{"compound": "AlBN2", "space_group": "Cm", "system": "(010) facet, film 5.4 angstroms in thickness", "method": "LDA", "remark": "doubtful: it includes the strain energy of another functional's geometry", "γ_surf [J/m²]": 2.0}
{"compound": "Pt3TeSe5", "space_group": "P3m1", "system": "neutral Se vacancy defect (site 4 of 5), 36-atom supercell, elemental reference states", "method": "rev-vdW-DF2", "remark": "doubtful: it includes the strain energy of another functional's geometry", "E_form [eV]": 1.8}